Compound, System, Theory, Remark, Result
gas-phase silylation SiHCl3 + SiHCl3 → Si2Cl6 + H2, -, r2SCAN-D4//ωB97X-D3(BJ), not checked against measurements, activation enthalpy at 298 K relative to the separated reactants on the singlet surface 267.7 kJ/mol
gas-phase silylation reaction AlH(CH3)2 + Si2H6 → Al(SiH3)(CH3)2 + SiH4, -, r2SCAN-D4//ωB97X-D3(BJ), not checked against measurements, activation enthalpy at 298 K relative to the separated reactants on the singlet surface 45.0 kJ/mol
gas-phase reaction OsCp2 + HF → OsCpF + CpH, -, ωB97M-V//PBE0-D3(BJ), not checked against measurements; the saddle lies below the separated products; the barrier from the reactants' complex may be much higher, "H_TS − ΣH(separated reactants) at 298 K, one step 200.1 kJ/mol; one-step Gibbs activation energy at 298 K and 1 bar with respect to the free reactants 235 kJ/mol; one-step Gibbs activation energy at 500 K and 1 bar with respect to the free reactants 259 kJ/mol; one-step Gibbs activation energy at 700 K and 1 bar with respect to the free reactants 283 kJ/mol"
gas-phase reaction ZrCl3(NHiPr) → ZrHCl3 + HN=CMe2, -, ωB97M(2)//PBE0-D3(BJ), not checked against measurements; the saddle lies below the separated products, ΔH‡_298K for a single step 151.3 kJ/mol
insertion TiCl4(g) + SiCl2(g) → Ti(SiCl3)Cl3(g), -, CCSD(T)//ωB97X-D3(BJ), "the same calculation in ωB97M-V missed its lab check on activation energies; a lower saddle may exist; its basis overbinds saddles with such heavy atoms, so the barrier is probably too low", activation enthalpy at 298 K relative to the separated reactants on the singlet surface -5.8 kJ/mol
the gas-phase reaction Hf(N(CH3)2)3Cp + SiH3NHSiH3 → Hf(N(SiH3)2)(N(CH3)2)2Cp + HN(CH3)2, second reactant: a molecular model of an imide bridge; surface modeled: silicon nitride, ωB97M-V//ωB97X-D3(BJ), not checked against measurements, activation enthalpy at 298 K relative to the separated reactants on the singlet surface 8.4 kJ/mol
gas-phase reaction Si(CH3)3(N(CH3)2) → Si(CH2)(CH3)(N(CH3)2) + CH4, -, CCSD(T)//PBE0-D3(BJ), the same calculation in ωB97M-V missed its lab check on main-group barriers, "activation enthalpy ΔH‡ at 298 K, one step 349.8 kJ/mol"
gas-phase reaction TeH(CF3) → Te + CHF3, -, ωB97M-V//PBE0-D3(BJ), not checked against measurements; the products need a change of spin, "ΔH‡_298K for a single step 204.6 kJ/mol; G_TS − G_reactants at 298 K and 1 bar, single step 205 kJ/mol; G_TS − G_reactants at 500 K and 1 bar, single step 206 kJ/mol; G_TS − G_reactants at 700 K and 1 bar, single step 208 kJ/mol"